r2SCAN molecular dynamics predicts that one impact of a neutral 25 eV Ar atom on hydroxylated monoclinic HfO2(-111), with 2.3 terminal OH and 2.3 bridging OH per nm², after adding 6.1 HF per nm² (normal incidence, aimed 0.1 Å from the highest Hf atom, on a line passing 1.56 Å from an H 0.9 Å above the top and 1.62 Å from an H 0.8 Å above the top, slab at 0 K) (remark: not checked against measurements; one trajectory, not a mean) has an exit angle of the HF ejected from the front (from the normal) of 22 degrees, an outgoing angle of the reflected argon atom with respect to the surface normal of 47 ° and a change in flight direction of the Ar projectile on reflection of 133 °.